First-principles data

## Al₈Mo₂W (C2/m)
PBEsol results
Debye temperature (elastic): 574.1 K

## YMnSiN (P4/nmm)
MACE-MPA-0 (machine-learned potential) results
average volume per atom: 14.0 Å³ per atom